Computed values

At the DD-PBE0 on HSE06 geometries level, a complex of Ca at the Ga position and Ti at the Ga position in monoclinic Ga2O3 (charge +1, spin 1/2, on the Ga site with 6 O at a mean 2.00 Å and the Ga site with 6 O at a mean 2.00 Å, about C1 symmetry, nucleus: Ti with 6 O at 1.81 to 2.11 Å, part of the defect, 5.12 Å from the atom with the most spin) (remark: transition-metal guests' couplings missed their lab check) shows a ⁴⁷Ti isotropic hyperfine coupling constant of 0.01 MHz and a dipolar hyperfine constant T for ⁴⁷Ti (A∥ = a_iso + 2T) of -0.03 MHz. At the HSE06 level, Na on Sr's site next to Sc on Ti's site in tetragonal SrTiO3 (I4/mcm) (charge -1, spin 1/2, about C1 symmetry, nucleus: Ti with 6 O at 1.86 to 2.07 Å, 2.05 Å from the atom with the most spin) (remark: this charge is never the stable one; some of the distortion may be the host's own) shows a ⁴⁷Ti isotropic hyperfine coupling constant of 3.56 MHz, a dipolar hyperfine constant T for ⁴⁷Ti (A∥ = a_iso + 2T) of -0.21 MHz, a ⁴⁷Ti quadrupolar coupling constant of -30.1 MHz, a nuclear quadrupole coupling asymmetry η of 0.32, a site spin magnetisation (Voronoi-cell integration) of -0.030 electrons and a s-projected spin magnetization within the atom's PAW sphere of -0.002 electrons. At the HSE06 level, a complex of Na at the Mg position and Ti at the Mg position in rocksalt MgO (charge -1, spin 1, about C2v symmetry, nucleus: Ti with 6 O at 2.13 to 2.20 Å, part of the defect and with the most spin) (remark: transition-metal guests' couplings missed their lab check; much of the isotropic part may be the PAW potential's error; the orbital term is left out, and may be large) shows a ⁴⁷Ti isotropic hyperfine coupling constant of 39.3 MHz. According to PBEsol on HSE06 geometries, a complex of Si at the Zr position and Ti at the Zr position in baddeleyite (ZrO2) (charge -1, spin 1/2, about C1 symmetry, nucleus: Ti with 7 O at 2.01 to 2.37 Å and 1 Si at 2.84 Å, part of the defect and with the most spin) (remark: transition-metal guests' couplings missed their lab check; much of the isotropic part may be the PAW potential's error; the orbital term is left out, and may be large) has a ⁴⁷Ti isotropic hyperfine coupling constant of 32.4 MHz. According to r²SCAN on HSE06 geometries, a complex of Ti at the Hf position and the O self-interstitial in o-HfO2 (Pca2_1) (charge -1, spin 1/2, about C1 symmetry, nucleus: Ti with 7 O at 1.86 to 2.44 Å, part of the defect, 2.96 Å from the atom with the most spin) (remark: transition-metal guests' couplings missed their lab check; this charge is never the stable one; the electron may be partly the host's own; in a test radical the isotropic part was over 25% off the all-electron value) has a ⁴⁷Ti isotropic hyperfine coupling constant of 2.86 MHz and a dipolar hyperfine constant T for ⁴⁷Ti (A∥ = a_iso + 2T) of 0.18 MHz. According to r²SCAN on HSE06 geometries, a complex of Mg at the Ti position and a missing O atom in rutile TiO2 (P4_2/mnm) (charge -1, spin 1/2, about C1 symmetry, nucleus: Ti with 6 O at 1.91 to 2.03 Å, 3.53 Å from the atom with the most spin, mean of 2 alike) (remark: hardly checked against measurements for such a metal; much of the isotropic part may be the PAW potential's error; the orbital term is left out, and may be large; in a test radical the isotropic part was over 25% off the all-electron value) has a ⁴⁷Ti isotropic hyperfine coupling constant of -1.24 MHz. According to r²SCAN on HSE06 geometries, Ti on Si's site next to interstitial O in 4H-SiC (P63mc) (4H polytype, charge -1, spin 1/2, on the quasi-cubic site of Si, about Cs symmetry, nucleus: Ti with 1 O at 1.95 Å and 4 C at 2.03 to 2.08 Å, part of the defect and with the most spin) (remark: transition-metal guests' couplings missed their lab check; this charge is never the stable one; sensitive to the k-mesh; much of the isotropic part may be the PAW potential's error; rough, as it's sensitive to the k-mesh; the orbital term is left out, and may be large; in a test radical the isotropic part was over 25% off the all-electron value) has a ⁴⁷Ti isotropic hyperfine coupling constant of 0.81 MHz. At the PBEsol on HSE06 geometries level, a complex of Ti at the Al position and Zr at the Al position in wurtzite AlN (charge -1, spin 1/2, about Cs symmetry, nucleus: Ti with 4 N at 2.01 to 2.09 Å, part of the defect, 2.66 Å from the atom with the most spin) (remark: transition-metal guests' couplings missed their lab check; the ground state is unsure) shows a ⁴⁷Ti isotropic hyperfine coupling constant of 1.29 MHz and a dipolar hyperfine constant T for ⁴⁷Ti (A∥ = a_iso + 2T) of -5.49 MHz.